{"formula": "tetragonal (P42/nmc) HfO2 with S on 1.56% of the anion sites", "case": "stress-free, Hf32O63S cell", "xc": "DFT-r2SCAN", "remark": "the same calculation in r2SCAN+rVV10 missed its lab check; the tetragonal cell is distorted, and is tetragonal only on average", "ΔE vs. Pca2_1 [meV per formula unit]": 68.5}
{"formula": "amorphous In-Zn oxide (In:Zn = 1:5)", "case": "O atom (bonded to 1 In and 3 Zn; 3.51 Å from the defect) at an O vacancy (charge +2; the missing O was bonded to 4 Zn; nearest metals Zn at 2.1 Å, Zn at 2.4 Å, Zn at 2.5 Å, Zn at 3.1 Å and Zn at 3.2 Å)", "xc": "LAK on r2SCAN geometries", "remark": "such values missed their lab check; a learned potential made the glass; includes a lasting rearrangement of the glass", "¹⁷O NMR quadrupolar coupling parameter C_Q [MHz]": -1.90}
{"formula": "initially bare amorphous InGaZnO4, then with 0.9 HBr per nm² added", "case": "recoil ejection of Br from the surface, topmost Br, bonded to 2 Zn atoms of the slab, initial velocity along the outward normal, 1.16 nm² supercell, T = 0 K", "xc": "r2SCAN molecular dynamics", "remark": "not checked against measurements; the fragment may still share charge with the slab where its flight was stopped; not converged with the k-mesh; a learned potential made the glass", "threshold recoil energy [eV]": 4.33, "threshold recoil energy as a multiple of the removal energy without relaxation": 1.00}
{"formula": "amorphous Ga-Zn-O with Ga:Zn = 1:1", "case": "Ga atom (with a share of the trapped electrons; neighbours O at 1.85, 1.87 and 1.94 Å; nearest metal Ga at 2.59 Å; 3.73 Å from the defect) at interstitial H (charge -1; as a hydroxyl; nearest metals Zn at 2.2 Å, Zn at 2.4 Å, Ga at 2.5 Å, Ga at 3.0 Å and Ga at 3.0 Å)", "xc": "HSE06 on r2SCAN geometries", "remark": "such values missed their lab check; a learned potential made the glass; metals trap two of the electrons; includes a lasting rearrangement of the glass; the sign means little, as η is near 1", "⁷¹Ga quadrupole coupling constant (C_Q) [MHz]": 14.3, "quadrupole asymmetry parameter η": 0.88}
{"formula": "Si3H8* + F* → SiH3SiH2SiH2* + HF* reaction on the tetragonal polymorph of MoSi2, (110) surface, Mo/Si-terminated", "xc": "RPBE//rev-vdW-DF2", "remark": "an adsorbate has partly split", "E_act vs. separately adsorbed reactants [eV]": 1.25}
{"formula": "gaseous AuCl2", "case": "name: gold dichloride", "xc": "binary-encounter-Bethe (BEB) theory on Hartree-Fock orbitals with an ωB97M-V threshold", "remark": "not checked against measurements", "⟨σ_ion v⟩ for Maxwellian electrons at kT_e = 2 eV [m³/s]": 1.4e-16}
{"formula": "α-cristobalite SiO2(101) surface with 4.9 single silanol groups per nm²", "case": "band of the bend of OH bonded to Si and Zn (one mode per cell) at the reacting site before the step Zn-O-H* + HfCl4 → Zn-O-HfCl3* + HCl (earlier: ZnMe2 binds at O-H and loses Me as CH4, then H2O replaces the grafted group's Me with OH, releasing CH4), in-plane cell area of 1.6 nm²", "xc": "r2SCAN+rVV10", "remark": "such values missed their lab check in r2SCAN+rVV10", "harm. freq. [cm⁻¹]": 1010, "harmonic wavenumber after deuteration (H → D) [cm⁻¹]": 784}
{"formula": "reaction Al(CH3O)* → Al* + CH3O* on Al-terminated D023-ZrAl3(110)", "xc": "r2SCAN+rVV10//rev-vdW-DF2", "remark": "the same calculation in rev-vdW-DF2 missed its lab check; the barrier may be far too high, as the top wasn't joined to the reactant; no saddle, as the path falls straight to the products", "maximum energy along the proposed reaction path, relative to the adsorbed reactant [eV]": 0.41}
{"formula": "non-crystalline In–Ga–Zn oxide with [In]:[Ga]:[Zn] = 1:1:2", "case": "O atom (bonded to 2 Ga and 1 Zn; 3.08 Å from the defect) at interstitial H (charge -1; as H on metal; nearest metals Zn at 1.7 Å, Ga at 1.7 Å, Zn at 2.6 Å, Ga at 3.2 Å and In at 3.3 Å)", "xc": "DFT-r2SCAN", "remark": "such values missed their lab check; a learned potential made the glass; usually not the lowest form at this charge; includes a lasting rearrangement of the glass", "¹⁷O NMR quadrupolar coupling parameter C_Q [MHz]": 5.54, "quadrupole asymmetry parameter η": 0.60}
{"formula": "monoclinic HfO2", "sg": "#14", "case": "Ta–S complex (Ta_{Hf}–S_{O}), defect charge +1, O site with CN = 3, host d(O–Hf) = 2.04–2.14 Å", "xc": "DFT-r2SCAN", "remark": "such values missed their lab check", "O 1s BE(defective) − BE(pristine), initial state only, 2-atom mean for the lower-valued of 2 kinds of site at 3.4 Å from the defect centre [eV]": 0.13, "initial-state chemical shift of the oxygen 1s binding energy, referenced to the perfect lattice, for the atom with the higher value of 2 distinct kinds lying 3.4 Å from the centre of the defect [eV]": 0.21, "initial-state ΔE_B(O 1s), defective minus perfect crystal, for a single atom 3.8 Å from the defect centre (lower signed value of 2 site types there) [eV]": 0.06, "initial-state chemical shift of the oxygen 1s binding energy, referenced to the perfect lattice, for the atom with the higher value of 2 distinct kinds lying 3.8 Å from the centre of the defect [eV]": 0.22, "initial-state O 1s core-level shift ΔE_B with respect to the perfect crystal for the atom at 4.9 Å from the defect centre [eV]": 0.33}
{"formula": "ordered Mg0.25Zn0.75Se", "sg": "#215", "case": "Re substituting for Mg, chemically ordered alloy", "xc": "DFT-HSE06", "zero-phonon energy for electron capture at a centre of charge +2 [eV]": 1.94, "E_rel (e⁻ capture at q = +2) [eV]": 0.26, "avg. phonon energy (e⁻ capture at q = +2) [meV]": 24, "lower limit of the Huang-Rhys parameter for electron capture at q = +2": 10.8, "classical barrier for electron capture by multiphonon emission at a center of charge +2 [eV]": 2.75, "luminescence band maximum for radiative capture of an electron by the defect with charge +2 [eV]": 1.68}
{"formula": "gas-phase reaction MoO2(acac)2 + cyclo[NHSiH2NHSiH2] → MoO2(NHSiH2NHSiH2OC(CH3)(CHC(O)(CH3)))(acac)", "case": "second reactant: a molecular model of a silazane ring of two Si; surface modeled: silicon nitride; acac: acetylacetonate", "xc": "ωB97M-V//ωB97X-D3(BJ) (ωB97X-V for some structures)", "remark": "not checked against measurements; another of the model's groups binds in the highest saddle, which may lie too low; a structure keeps a stray imaginary mode; part of the path wasn't followed, so the barrier may be higher", "activation enthalpy at 298 K relative to the separated reactants on the singlet surface [kJ mol⁻¹]": 22.1}
{"formula": "interstitial O near the interface of amorphous HfO2 on amorphous In3GaZn2O8", "case": "5.9 Å into the amorphous HfO2 from interface 1, bonded to 2 Hf + 1 O at charge +2, bonded to 3 Hf at charge -2, Fermi level at the VBM of amorphous In3GaZn2O8, against O2 molecules", "xc": "DFT-HSE06", "remark": "one site in one model; includes a wider rearrangement of the stack; the defect moves or rebonds away from this site; not converged with the cell's size; its depth differs with its charge; not checked against measurements", "formation energy for a defect charge of -2 [eV]": 3.61}
{"formula": "ordered In0.25Al0.75P", "sg": "#215", "case": "Li substituting for Al, alloy with ordered site occupancies, growth conditions best suited to forming the defect, μ_Li − μ_Li(elemental) = -1.19 eV, μ_Al − μ_Al(elemental) = -1.38 eV", "xc": "r2SCAN with HSE06 band edges", "remark": "an unsure finite-size correction; not checked against measurements", "E_f(q = +4, E_F = E_VBM) [eV]": 1.96}
{"formula": "polar orthorhombic ZrO2 (space group Pca2₁)", "case": "(011) film, -1% epitaxial strain", "xc": "r2SCAN+rVV10", "mean Bader net atomic charge on oxygen [e]": -1.34}
{"formula": "amorphous In-Ga-O with In:Ga = 3:1", "case": "O atom (neighbours In at 2.03 Å (which has 4 O), In at 2.11 Å (5 O), In at 2.13 Å (6 O); 3.08 Å from the defect) at an O vacancy (charge +2; the missing O was bonded to 2 In and 1 Ga; nearest metals Ga at 2.0 Å, In at 2.5 Å, In at 3.0 Å, In at 3.2 Å and Ga at 3.4 Å)", "xc": "DFT-r2SCAN", "remark": "not checked against measurements; a learned potential made the glass; includes a lasting rearrangement of the glass; without the cell's charged background, about 0.2 eV higher per unit of positive charge; with the core hole its sign may differ", "initial-state O 1s core-level binding energy shift relative to the O average in the defect-free film [eV]": -0.29, "initial-state contribution to the O 1s binding energy shift, referenced to the same atom with no defect present [eV]": -0.70}
{"formula": "α-Al2O3", "sg": "#167", "case": "O–Hf complex (O_{i}–Hf_{Al}), charge +1, atom: Hf with 7 O at 1.99 to 2.25 Å, part of the defect", "xc": "DFT-r2SCAN", "QTAIM atomic charge of Hf in the ground state [e]": 2.60}
{"formula": "Zr2Al2O7 with an amorphous structure", "case": "reaction Zr-O + HBr → Zr-Br + H-O of one molecule with one Zr-O bond, at one 2.17 Å bond picked for a low transition state and for a low product, with the attacked Zr bonded to 7 O, and the leaving O to 1 Al and 2 Zr at angles of 99° and 138° to the bond, in the product", "xc": "r2SCAN+rVV10", "remark": "a learned potential made the glass; other bonds change too; the molecule falls apart with no barrier; the attacked bond doesn't fully break", "Bader charge on the attacked Zr atom [e]": 2.63, "QTAIM charge of the leaving O atom [e]": -1.41, "Bader charge q of the Br from the incoming molecule [e]": -0.68, "partial charge (Bader) on the transferred H [e]": 0.61}
{"formula": "CHCN/NiAl(100) (Al-terminated)", "xc": "RPBE//rev-vdW-DF2", "remark": "the same calculation in rev-vdW-DF2 missed its lab check", "E_form (ref. CH4(g), NH3(g), H2(g)) [eV]": 2.81}
{"formula": "Rh", "sg": "#225", "case": "cleavage along a (111) plane doped with Ir at Rh sites, Ir coverage 4.0 atoms nm⁻² or 1 per 4 primitive 1×1 cells, no net cell charge, cleavage through a 2.19 Å interlayer gap", "xc": "r2SCAN+rVV10 on r2SCAN geometries", "remark": "the same calculation in r2SCAN missed its lab check", "E_seg per Ir atom (bulk → relaxed cleavage surface, negative values weaken cohesion) [eV]": 0.12, "relative shift of the relaxed separation work from the pure-crystal value [%]": 1.5}
{"formula": "surface formed when 0.8 O atoms per nm² are added to clean Ge(100) with p(2×2) dimer buckling", "case": "recoil ejection of GeO from the surface, kick along the outward normal to the group GeO as a whole with ligands that it shared with its neighbours, which has 2 Ge-Ge and 1 O-Ge bonds to the surface and whose Ge lies 0.07 Å below the highest atom, 1.28 nm² cell at 0 K", "xc": "r2SCAN molecular dynamics", "remark": "not checked against measurements", "estimated outward translational kinetic energy of emitted GeO far from the surface, given a recoil of 5.461 eV [eV]": 0.19, "estimated outward translational kinetic energy of emitted GeO far from the surface, given a recoil of 6.09 eV [eV]": 1.07, "estimated outward translational kinetic energy of emitted GeO far from the surface, given a recoil of 6.533 eV [eV]": 0.84}
{"formula": "the reaction SiHCl3* → SiHCl2* + Cl* on Ni/Si-terminated NiSi(111) precovered with 1.9 (EtCp) per nm²", "case": "1.54 nm² cell", "xc": "optB88-vdW//rev-vdW-DF2", "remark": "the same calculation in rev-vdW-DF2 missed its lab check on clean surfaces' barriers; the layer rearranges into a higher form than its reference, and a lower one may exist; the clean surface was searched harder than the layer; the clean surface's cell may differ in width", "ΔΔE_TS (covered − clean, each vs. gas phase) [eV]": 0.15}
{"formula": "hydroxylated anatase TiO2(001) with 4.7×10¹⁴ cm⁻² terminal OH groups", "case": "reaction (O)2Ti(NMe2)2* + H2O → (O)2Ti(NMe2)(OH)* + HNMe2 (co-reactant's ligand exchange; following O-H* + Ti(NMe2)4 → O-Ti(NMe2)3* + HNMe2 and then O-H* + O-Ti(NMe2)3* → (O)2Ti(NMe2)2* + HNMe2; the grafted Ti is bonded to two O of the surface), A = 1.28 nm² per surface cell", "xc": "transition-state theory on r2SCAN+rVV10", "remark": "this method missed its lab check on barriers; other bonds change too; the starting fragment isn't quite the equation's", "log10 of the rate constant in s⁻¹ from the adsorbed state at 100 °C": 2.0, "log10 of the rate constant in s⁻¹ from the adsorbed state at 200 °C": 4.2, "log10 of the rate constant in s⁻¹ from the adsorbed state at 300 °C": 5.5, "log10 of the rate constant in s⁻¹ from the adsorbed state at 400 °C": 6.5}
{"formula": "amorphous In-Zn-O with In:Zn = 1:2", "case": "Zn atom (bonded to 5 O; 3.01 Å from the defect) at an O vacancy holding one H (charge -1; as H on metal; the missing O was bonded to 3 In and 2 Zn; nearest metals In at 1.8 Å, Zn at 2.1 Å, In at 2.3 Å, In at 2.8 Å and Zn at 2.9 Å)", "xc": "DFT-r2SCAN", "remark": "not checked against measurements; a learned potential made the glass; it may ionize in a larger cell; metals trap two of the electrons, and in HSE06 such forms are almost never as stable as charge +1; without the cell's charged background, about 0.2 eV higher per unit of positive charge; with the core hole its sign may differ", "initial-state Zn 1s core-level binding energy shift relative to the Zn average in the defect-free film [eV]": -0.27, "initial-state contribution to the Zn 1s binding energy shift, referenced to the same atom with no defect present [eV]": 0.23}
{"formula": "an adlayer of atomic O on Al/Cu-terminated η2-CuAl(001) (axes b < c < a)", "case": "1.23 nm² cell", "xc": "RPBE//rev-vdW-DF2", "remark": "not checked against measurements; the surface itself rearranges; at best metastable in rev-vdW-DF2; lies above a mixture of thinner and denser layers in rev-vdW-DF2", "average formation energy per adsorbate at a coverage of 6.5 nm⁻², relative to gas-phase O2 [eV]": -3.50}
{"formula": "C-type Sc2O3", "case": "Pt substituting for Sc, at the 24d position, 6 × O at ⟨d⟩ = 2.12 Å", "xc": "DD-RSH-CAM", "remark": "the carriers may be the host's own; a charge may not be stable; a further charge may be stable", "most positive stable charge state [e]": 3}
{"formula": "MgO", "sg": "Fm-3m", "case": "B on Mg's site next to B on Mg's site, charge +1, spin 1/2, about C2 symmetry, nucleus: O with 6 Mg at 2.01 to 2.15 Å, 4.04 Å from the atom with the most spin, mean of 2 alike", "xc": "PBEsol on HSE06 geometries", "remark": "this charge is never the stable one", "isotropic ¹⁷O hyperfine constant A_iso [MHz]": -1.77, "anisotropic part b of the ¹⁷O hyperfine interaction (A∥ = a_iso + 2b) [MHz]": -0.45, "¹⁷O quadrupole coupling constant [MHz]": -0.33, "local spin population from Voronoi analysis [electrons]": 0.003}
{"formula": "AlH(CH3)/RhAl(110) adsorption system (Al/Rh-terminated, 3.0 PF3/nm² preadsorbed)", "case": "in-plane cell area 1.01 nm²", "xc": "RPBE//rev-vdW-DF2", "remark": "the same calculation in rev-vdW-DF2 missed its lab check on clean surfaces; a bond is so stretched that an adsorbate may be little more than its pieces", "ΔE_form with Al(s) and CH4(g) as reference states [eV]": -0.62, "change in adsorption energy relative to the clean surface (positive = weaker binding) [eV]": 0.33}
{"formula": "Si3N4 (amorphous, 4.3 NH2 + 4.3 NH per nm²)", "case": "O atom (in C11H20O2; bonded to H and C; donating an H bond to O) of reacted 2,2,6,6-tetramethyl-3,5-heptanedione (enol) (inserted into a surface Si-N bond), coverage 0.43 × 10¹⁴ cm⁻²", "xc": "PBEsol ΔSCF on r2SCAN+rVV10 geometries", "remark": "not checked against measurements; one small patch, and a learned potential made the glass; the surface is metastable, as it has a lower form; other products may be lower", "core-level O 1s binding-energy shift (relative to O bonded to H and C in gaseous Hthd) [eV]": -1.55}
{"formula": "glassy In2O3", "case": "In atom (bonded to 5 O; to 6 O without the defect; 2.36 Å from the defect) at an O vacancy holding one H (charge +1; as H on metal; the missing O was bonded to 4 In; nearest metals In at 2.1 Å, In at 2.1 Å, In at 2.4 Å, In at 2.5 Å and In at 3.5 Å)", "xc": "LAK on r2SCAN geometries", "remark": "such values missed their lab check, which had only other elements; a learned potential made the glass; the sign means little, as η is near 1", "¹¹⁵In NMR quadrupolar coupling parameter C_Q [MHz]": 124}
{"formula": "Si4O5N2 on Si(001)", "case": "Si dangling bond (backed by three Si, a model of the Pb1 centre) with Al in place of the Si near the interface, d_int = 1.1 Å (in Si, from interface #2)", "xc": "HISS", "remark": "one site in one model; shallow levels aren't counted", "preferred charge state for a Fermi level at the Si valence-band edge [e]": 2, "stable defect charge at the n-type limit of the Si gap (E_F = E_CBM) [e]": 0.00}
{"formula": "shorted metal-ferroelectric-metal structure of Pca2_1 Hf0.5Zr0.5O2(001) with O-terminated RuO2(100) as top and bottom electrodes", "case": "8 cation planes thick, ordered alloy, rutile RuO2 strained to fit the film, abrupt single-domain model, polarization counted from cubic fluorite, with 1/2 O added for each outermost cation at its top interface, polarized away from the top interface", "xc": "LDA on r2SCAN+rVV10 geometries", "remark": "not checked against measurements; sensitive to spin; the film became distorted at an interface; sensitive to spin in the reference capacitor; the reference film became distorted at an interface", "top-interface n-type SBH change from its stoichiometric value [eV]": 0.38}